Calculated properties

monoclinic InGaZnO₄ (indium gallium zinc oxide) in P2/m, gallium-on-zinc antisite defect next to a zinc-on-gallium antisite defect, with its cations ordered, in its lowest form at each charge by DD-r2SCAN (remark: not checked against measurements) => defect relaxation volume in charge state +1 at EF = E_VBM 4.3 Å3, defect relaxation volume in charge state +1 at EF = E_CBM 7.9 Å3
4H-carborundum, carbon-on-silicon antisite defect next to an interstitial hydrogen atom, in its lowest form at each charge by hybrid DFT (HSE06) (remark: not checked against measurements) => defect relaxation volume in charge state -1 at EF = E_VBM -1.2 Å3, defect relaxation volume in charge state -1 at EF = E_CBM -1.5 Å3, biaxial strain coefficient of the formation energy ((001) plane, tensile strain positive) in charge state -1, Fermi energy at the valence-band maximum -25 meV/%, dE_f/dε for uniaxial stress ∥ [100] (ε > 0 in tension, q = -1, EF = E_VBM, min. over orientations) -67 meV/%, maximum strain derivative of the defect formation energy over orientations, uniaxial tension along [100], charge state -1, Fermi level at the VBM 105 meV/%
wurtzite aluminium nitride in P6₃mc, substitutional boron impurity at the aluminum site next to a substitutional oxygen impurity at the nitrogen site, in its lowest form at each charge by DFT (r2SCAN) (remark: not checked against measurements) => relaxation volume in charge state 0 -5.5 Å3, slope of the defect formation energy versus biaxial strain in the (001) plane (tensile positive) for charge state 0 92 meV/%, strain derivative of the defect formation energy for uniaxial stress along [100] (tensile strain positive), charge state 0, minimum over defect orientations -7 meV/%, maximum ∂E_form/∂ε over orientations, uniaxial tension along [100] with lateral relaxation, charge state 0 113 meV/%
alpha-aluminum(III) oxide, interstitial magnesium atom, in the lowest form on its migration path by DFT (r2SCAN) (remark: not checked against measurements) => defect relaxation volume in charge state +2 at EF = E_VBM 11.5 Å3, defect relaxation volume in charge state +2 at EF = E_CBM 27.4 Å3
Ag in Fm-3m, Pt on Ag's site by DFT (r2SCAN) => point-defect relaxation volume from a 216-site supercell calculation -3.0 Å3, nearest defect atom–Ag distance 2.88 Å, Bader charge of the Pt defect atom -0.53 e
monoclinic gallium sesquioxide, native gallium interstitial, in its lowest form at each charge by DFT (r2SCAN) (remark: not checked against measurements) => defect relaxation volume in charge state +3 at EF = E_VBM 16.2 Å3, defect relaxation volume in charge state +3 at EF = E_CBM 37.8 Å3, biaxial strain coefficient of the formation energy ((001) plane, tensile strain positive) in charge state +3, Fermi energy at the valence-band maximum -219 meV/%, strain sensitivity of the charged-state formation energy at the VBM, q = +3, uniaxial tensile stress along [100], signed per unit tensile strain -65 meV/%
diamond cubic elemental silicon in Fd3̄m, interstitial magnesium atom, in its lowest form at each charge by DD-r2SCAN => defect relaxation volume in charge state +1 at EF = E_VBM 12.2 Å3, defect relaxation volume in charge state +1 at EF = E_CBM 9.4 Å3, biaxial strain coefficient of the formation energy ((001) plane, tensile strain positive) in charge state +1, Fermi energy at the valence-band maximum -95 meV/%, strain sensitivity of the charged-state formation energy at the VBM, q = +1, uniaxial tensile stress along [110], signed per unit tensile strain -44 meV/%
β-trisilicon tetranitride, substitutional oxygen impurity at the nitrogen site next to a nitrogen monovacancy, in its lowest form at each charge by hybrid DFT (HSE06) (remark: the pair may not be bound; not checked against measurements) => defect relaxation volume in charge state +2 at EF = E_VBM -2.2 Å3, defect relaxation volume in charge state +2 at EF = E_CBM 2.2 Å3, biaxial strain coefficient of the formation energy ((001) plane, tensile strain positive) in charge state +2, Fermi energy at the valence-band maximum -104 meV/%, dE_f/dε for uniaxial stress ∥ [100] (ε > 0 in tension, q = +2, EF = E_VBM, min. over orientations) -100 meV/%, maximum strain derivative of the defect formation energy over orientations, uniaxial tension along [100], charge state +2, Fermi level at the VBM 59 meV/%
monoclinic zirconium(IV) oxide, substitutional germanium impurity at the zirconium site next to an oxygen monovacancy, in its lowest form at each charge by DD-r2SCAN (remark: not checked against measurements) => relaxation volume in charge state 0 3.1 Å3, slope of the defect formation energy versus biaxial strain in the (001) plane (tensile positive) for charge state 0 -21 meV/%, slope of defect formation energy vs. axial tensile strain, uniaxial stress in the [100] direction, q = 0 9 meV/%
monoclinic hafnium(IV) oxide, interstitial iron atom, in the lowest form on its migration path by hybrid DFT (HSE06) (remark: not checked against measurements) => relaxation volume in charge state 0 6.8 Å3
cubic C (carbon) in Fd3̄m, substitutional copper, in its lowest form at each charge by DD-r2SCAN => defect relaxation volume in charge state -2 at EF = E_VBM 9.7 Å3, defect relaxation volume in charge state -2 at EF = E_CBM 8.0 Å3, biaxial strain coefficient of the formation energy ((001) plane, tensile strain positive) in charge state -2, Fermi energy at the valence-band maximum -507 meV/%, dE_f/dε for uniaxial stress ∥ [110] (ε > 0 in tension, q = -2, EF = E_VBM, min. over orientations) -294 meV/%, maximum strain derivative of the defect formation energy over orientations, uniaxial tension along [110], charge state -2, Fermi level at the VBM -208 meV/%
NiSi2 in Fm-3m, interstitial O by DFT (r2SCAN) (remark: the real crystal may never be dilute in its defects) => point-defect relaxation volume from a 192-site supercell calculation 13.3 Å3, nearest defect atom–Si distance 1.67 Å, Bader charge of the O defect atom -1.66 e
wurtzite gallium mononitride, substitutional sulfur impurity at the nitrogen site, in its lowest form at each charge by hybrid DFT (HSE06) (remark: not checked against measurements) => defect relaxation volume in charge state +1 at EF = E_VBM 12.8 Å3, defect relaxation volume in charge state +1 at EF = E_CBM 18.9 Å3, biaxial strain coefficient of the formation energy ((001) plane, tensile strain positive) in charge state +1, Fermi energy at the valence-band maximum -261 meV/%, strain sensitivity of the charged-state formation energy at the VBM, q = +1, uniaxial tensile stress along [100], signed per unit tensile strain -89 meV/%
MgO in Fm-3m, interstitial Li, in the lowest form on its migration path by DFT (r2SCAN) (remark: not checked against measurements) => defect relaxation volume in charge state +1 at EF = E_VBM 8.8 Å3, defect relaxation volume in charge state +1 at EF = E_CBM 18.6 Å3
zincblende zinc telluride, interstitial hydrogen atom next to an interstitial hydrogen atom, in its lowest form at each charge by DD-r2SCAN (remark: not checked against measurements) => relaxation volume in charge state 0 6.4 Å3, min. slope of formation energy vs. (001) biaxial tensile strain across orientational variants of the defect, charge 0 -23 meV/%, (dE_f/dε_∥)_max over orientations, (001) biaxial strain, tension positive, q = 0 -16 meV/%, strain derivative of the defect formation energy for uniaxial stress along [110] (tensile strain positive), charge state 0, minimum over defect orientations -11 meV/%, maximum ∂E_form/∂ε over orientations, uniaxial tension along [110] with lateral relaxation, charge state 0 -8 meV/%
rutile germanium(IV) oxide, oxygen monovacancy next to an oxygen monovacancy, in its lowest form at each charge by DD-r2SCAN (remark: not checked against measurements) => defect relaxation volume in charge state +2 at EF = E_VBM 3.1 Å3, defect relaxation volume in charge state +2 at EF = E_CBM 19.8 Å3, biaxial strain coefficient of the formation energy ((001) plane, tensile strain positive) in charge state +2, Fermi energy at the valence-band maximum -225 meV/%, strain sensitivity of the charged-state formation energy at the VBM, q = +2, uniaxial tensile stress along [100], signed per unit tensile strain -59 meV/%